r²SCAN+D4 predicts that C8H6O2 (P21/c) has a formation enthalpy of -0.16 eV atom⁻¹.